Computed values

Calculations on MgGePb₂N₄ (#40) with PET-OMat-S (machine-learned potential) yield a K_0 of 97 GPa.
With DFT (PBEsol), we obtain for SnCSi₂Se₈ (#156) an average volume per atom of 48.7 Å3/atom.